DFT-r2SCAN run on PdRh [P4/mmm], in the RhNi lattice finished: (ρλ)_ab = 3.671 10⁻¹⁶ Ω m², ρλ along the c-axis = 3.440 10⁻¹⁶ Ω m²
r2SCAN+rVV10 run on SnZr3STe7 [P3m1], -2.4% biaxial strain in the (0001) plane finished: mean density of states in a window of roughly ±0.4 eV centred on E_F = 0.300 states/eV per atom, elastic strain energy = 11.85 meV per atom, ⟨σ_∥⟩ (tension positive) = -2.535 GPa
DFT-PBEsol run on ordered Cd0.2Mg0.8S0.8Se0.2 [I-4m2], (110) biaxial strain, ε_∥ = -4.5%, ε_⊥ = 0 finished: calculated direct gap E_g,dir = 2.761 eV
DFT-PBEsol run on CdZnBa [C2/m], in the BaZnIn lattice finished: electron-phonon mass enhancement parameter λ = 0.560, electronic mean free path at room temperature = 4.099 nm
DFT (LDA) run on Rh2Nb [Cmcm] finished: mean density of states in a window of roughly ±0.2 eV centred on E_F = 0.918 states/eV per atom
DFT-PBEsol run on GaAl3 [C2/m] finished: V/N = 16 Å³ per atom
TASK run on KBrI2 [P63/mmc] (remark: doubtful) finished: directionally averaged hole effective mass (harmonic mean) = 2.034 m_0
DFT-r2SCAN run on ordered In0.5Al0.5P [P3m1], -0.75% uniaxial strain parallel to [0001] finished: unit-cell edge length a = 4.014 Å, cell length c = 6.560 Å, ρ = 3.696 g cm⁻³, nearest-neighbor distance averaged over all atoms = 2.410 Å, minimum distance from P to its nearest neighbors = 2.356 Å, longest P bond length in the first coordination shell = 2.549 Å
DFT-PBEsol run on AgBaNaGeSe4 [I-4], in the NaBaAgSnSe4 lattice (remark: without LO-TO splitting) finished: top zone-centre optical mode = 258 cm^-1
DFT-HSE06 run on ordered Cd0.5Zn0.5Te [R3m], [1-100]–[0001] shear strain: +4.5% finished: calculated bandgap = 1.6 eV
DFT-PBEsol run on HfWO5 [Amm2] (remark: without LO-TO splitting) finished: top zone-centre optical mode = 904 cm^-1
DFT-r2SCAN run on CdSO4 [Cmcm] finished: ρ = 4.733 g cm⁻³, nearest-neighbor distance averaged over all atoms = 1.609 Å, unit-cell edge length a = 6.790 Å, b-axis lattice constant = 6.314 Å, cell length c = 6.825 Å, average nearest-neighbor distance at the 8-coordinate Cd site = 2.433 Å; vs experiment: CdSO4 (Pmn21): density 4.691 g/cm³ (given as specific gravity)
BEEF-vdW run on Cu2V2TiTa3 [Pmm2] finished: formation energy per atom = 0.1 eV/atom
DFT-HSE06 run on alpha-LiIO3, biaxially strained by -0.8% in the (0001) plane finished: calculated direct gap E_g,dir = 5.131 eV
PET-OMAD-S (machine-learned potential) run on RuGe2 [C2/m], at 15 GPa finished: frequency of the lowest Γ-point optical mode (negative values denote imaginary frequencies) = 135.4 cm^-1
DD-RSH-CAM run on PtPdSr2H8 [C2/m] finished: calculated bandgap = 3.0 eV
DFT-r2SCAN run on β″-Al3Mg finished: mean density of states in a window of roughly ±0.2 eV centred on E_F = 0.313 states/eV per atom, directionally averaged bare plasma frequency = 9.665 eV, bulk resistivity × MFP, directional mean = 7.327 10⁻¹⁶ Ω m²
DFT (LDA) run on CdCa4As [P4/mmm] finished: V/N = 30 Å³ per atom
MS2 run on KIrSe2 [P-3m1] finished: calculated bandgap = 1.2 eV
DFT-PBEsol run on Cd4TeSe3 [P-43m] finished: effective mass of electrons = 0.04 m_0
DD-r2SCANH run on ordered Sc0.5Al0.25Ga0.25N [C2/m], biaxially strained by +2.4% in the (001) plane finished: calculated direct gap E_g,dir = 2.813 eV
DFT (LDA) run on Cs2MgTiTe4 [I-42m] finished: effective mass of electrons = 1.06 m_0
vdW-DF2 run on Sc2Au2C [R-3m] (remark: doubtful: it includes the strain energy of another functional's geometry) finished: formation energy per atom = -0.7 eV/atom
DFT-PBEsol run on Rh4Sb3AsSe4 [R3] finished: bulk elastic modulus = 136 GPa
DFT-PBEsol run on YAl2Ga2N5 [R3m] finished: formation energy per atom = -1.0 eV/atom
r2SCAN+rVV10 run on RhMnCaAsP [Imm2] finished: V/N = 16 Å³ per atom
DFT-PBEsol run on Sn3Fe6SiGe2 [Immm] finished: v_L (polycrystal) = 4.855 km s⁻¹, speed of sound (shear waves, polycrystal) = 1.653 km s⁻¹, Debye temperature Θ_D from the average sound velocity = 238.0 K
DFT-PBEsol run on InCu2Sr2Si [P4mm] (remark: without LO-TO splitting) finished: top zone-centre optical mode = 274 cm^-1
DFT-PBEsol run on PtZnGe4N4 [P42/mcm] (remark: without LO-TO splitting) finished: top zone-centre optical mode = 1125 cm^-1
DFT-PBEsol run on ordered AlAs0.5Sb0.5 [I-42d] (remark: doubtful) finished: low-frequency dielectric constant = 13
MACE-MPA-0 (machine-learned potential) run on Sc3GaO [P63/mmc] finished: formation energy per atom = -1.6 eV/atom
AM05 run on MnFeAuAl3 [I4/mmm] (remark: doubtful: it includes the strain energy of another functional's geometry) finished: formation energy per atom = -0.3 eV/atom